Simulation summary

Mo$_2$TaZr (Fm$\bar{3}$m, cubic) by TM -> formation enthalpy 0.0 eV atom⁻¹
ordered BeZn$_2$STe$_{1.5}$Se$_{0.5}$ (C2, monoclinic) by r2SCAN meta-GGA -> formation enthalpy -0.7 eV atom⁻¹
CuTiGe (I4/mmm) by r2SCAN+SOC -> formation enthalpy -0.5 eV atom⁻¹
ordered TaAl$_{0.25}$Ga$_{0.75}$B (Cm, monoclinic) by r2SCAN meta-GGA -> formation enthalpy -0.5 eV atom⁻¹
Sn$_2$NiCuPd (P3m1, trigonal) by HSE06 hybrid DFT -> formation enthalpy -0.3 eV atom⁻¹
HfCuInSe$_3$ (Cmcm, orthorhombic) by r2SCAN-L (remark: doubtful: it includes the strain energy of another functional's geometry) -> formation enthalpy -0.9 eV atom⁻¹
Sr2NiCu (R3m) by MACE-MPA-0 (machine-learned potential) -> formation enthalpy -0.1 eV atom⁻¹
AlSiTe (R$\bar{3}$m, rhombohedral) by r2SCAN+rVV10 -> formation enthalpy -0.3 eV atom⁻¹
ordered Ba$_{0.8}$Ca$_{0.2}$Se (I4/mmm, tetragonal) by r2SCAN meta-GGA -> formation enthalpy -2.3 eV atom⁻¹
Zr3Ti3Ge2As (P-62m) by DFT (PBEsol) -> formation enthalpy -0.9 eV atom⁻¹
InTi$_2$N (R$\bar{3}$m, rhombohedral) by MS2 (remark: doubtful: it includes the strain energy of another functional's geometry) -> formation enthalpy -1.1 eV atom⁻¹
scheelite-type calcium molybdenum oxide (I4$_1$/a, tetragonal) by r2SCAN+rVV10 -> formation enthalpy -2.8 eV atom⁻¹; vs measured: formation enthalpy = -372.3 kcal/mol (298 K)
LiN3 (I4/mcm) by DFT (PBEsol) -> formation enthalpy -0.1 eV atom⁻¹; vs measured: LiN3 (C2/m): formation enthalpy = 2.6 kcal/mol (298 K)
AuPtSr$_2$N (P4/mmm, tetragonal) by DFT-LDA -> formation enthalpy -0.8 eV atom⁻¹
magnesium metagermanate (P2$_1$/m, monoclinic) by DFT-LDA (remark: doubtful: it includes the strain energy of another functional's geometry) -> formation enthalpy -2.4 eV atom⁻¹; vs measured: MgGeO3 (phase not stated): formation enthalpy = -1208.3 kJ/mol, or -2.5046 eV/atom (298 K)
CdNaSb (P4/nmm, tetragonal) by r2SCAN meta-GGA -> formation enthalpy -0.4 eV atom⁻¹